{"formula": "CoU2S5", "sg": "C2/c", "case": "at 300 K", "xc": "DFT (r2SCAN)", "lattice thermal conductivity (κl) along [100] [W m-1 K-1]": 1.1, "b-direction phonon thermal conductivity kph [W m-1 K-1]": 0.93, "phonon thermal conductivity parallel to c [W m-1 K-1]": 1.1}
{"formula": "rhombohedral Ba3MnUS6", "sg": "#167", "case": "300 K", "xc": "r²SCAN+rVV10", "phononic part of the thermal conductivity [W m-1 K-1]": 2.0, "isotopically pure lattice thermal conductivity [W m-1 K-1]": 2.0, "lattice thermal conductivity at a grain size of 100 nm [W m-1 K-1]": 1.4, "phononic thermal diffusivity [mm²/s]": 1.3, "isochoric heat capacity per unit volume [MJ/(m³ K)]": 1.51, "anharmonic phonon linewidth as a percentage of phonon frequency (weighted by heat capacity)": 2.8}
{"formula": "La4SbTe2Se", "sg": "P2/m", "case": "at 600 K", "xc": "r²SCAN+rVV10", "remark": "metallic, and in good metals electrons carry most of the heat; the lattice part leaves out scattering by electrons, so may be too high", "phononic part of the thermal conductivity [W m-1 K-1]": 7.0, "isotopically pure lattice thermal conductivity [W m-1 K-1]": 7.0, "lattice thermal conductivity at a grain size of 100 nm [W m-1 K-1]": 5.1, "phononic thermal diffusivity [mm²/s]": 5.5, "isochoric heat capacity per unit volume [MJ/(m³ K)]": 1.26, "anharmonic phonon linewidth as a percentage of phonon frequency (weighted by heat capacity)": 1.9}
{"formula": "tetragonal ZnBeTe2", "sg": "#115", "case": "600 K", "xc": "r²SCAN+rVV10", "lattice thermal conductivity (κl) along [100] [W m-1 K-1]": 9.9, "b-direction phonon thermal conductivity kph [W m-1 K-1]": 9.9, "phonon thermal conductivity parallel to c [W m-1 K-1]": 8.2}
{"formula": "monoclinic IrBiP", "sg": "#14", "case": "600 K", "xc": "DFT (r2SCAN)", "lattice thermal conductivity (κl) along [100] [W m-1 K-1]": 9.6, "b-direction phonon thermal conductivity kph [W m-1 K-1]": 11, "phonon thermal conductivity parallel to c [W m-1 K-1]": 10}
{"formula": "CoTeO3", "sg": "Pnma", "case": "at 600 K", "xc": "r²SCAN+U", "phononic part of the thermal conductivity [W m-1 K-1]": 1.9, "isotopically pure lattice thermal conductivity [W m-1 K-1]": 1.9, "lattice thermal conductivity at a grain size of 100 nm [W m-1 K-1]": 1.7, "phononic thermal diffusivity [mm²/s]": 0.60, "isochoric heat capacity per unit volume [MJ/(m³ K)]": 3.20, "anharmonic phonon linewidth as a percentage of phonon frequency (weighted by heat capacity)": 6.5}
{"formula": "orthorhombic Y3O2F5", "sg": "#62", "case": "600 K", "xc": "DFT (r2SCAN)", "phononic part of the thermal conductivity [W m-1 K-1]": 1.7, "isotopically pure lattice thermal conductivity [W m-1 K-1]": 1.7, "lattice thermal conductivity at a grain size of 100 nm [W m-1 K-1]": 1.6, "phononic thermal diffusivity [mm²/s]": 0.57, "isochoric heat capacity per unit volume [MJ/(m³ K)]": 3.05, "anharmonic phonon linewidth as a percentage of phonon frequency (weighted by heat capacity)": 6.6}
{"formula": "monoclinic Ca5P8", "sg": "#12", "case": "600 K", "xc": "DFT (r2SCAN)", "lattice thermal conductivity (κl) along [100] [W m-1 K-1]": 2.4, "b-direction phonon thermal conductivity kph [W m-1 K-1]": 2.4, "phonon thermal conductivity parallel to c [W m-1 K-1]": 2.8}